MACE-MPA-0 (machine-learned potential) run on tetragonal ordered Ge₀.₅Si₀.₅O₂ (P4̄2₁m), neutral Ge_Si, 24-atom cell, from the pure elements finished: defect formation enthalpy ΔHf = 3.1 eV
r2SCAN+SOC run on orthorhombic ordered Zr₀.₅Ti₀.₅Si₂ (Amm2), Hf_Ti, 1 in 5 (remark: doubtful: it includes the strain energy of another functional's geometry) finished: substitutional energy = 0.0 eV